Simulation summary

LiCoBr4 (space group I-4) | PET-OMat-S (machine-learned potential) | formation energy: -0.83 eV/atom
SnGe3RuP4 (space group P1) | PET-MAD-S 1.6 (machine-learned potential) | formation energy: -0.23 eV/atom
Sc$_2$Ge (space group P$\bar{3}$m1) | optPBE-vdW | formation energy: -0.27 eV/atom
Hf2RhAl3 (space group R-3m) | DFT (LDA) | formation energy: -0.68 eV/atom
Ga$_4$NP$_2$Sb (space group Pmm2) | rev-vdW-DF2 | formation energy: -0.14 eV/atom
CaIn$_3$Zn (space group I4mm) | SevenNet-0 (machine-learned potential) | formation energy: -0.25 eV/atom
HfTaAg (space group P4/nmm) | AM05 | formation energy: -0.08 eV/atom
MoRh$_2$Al (space group P4/mmm) | DFT-r2SCAN | formation energy: -0.66 eV/atom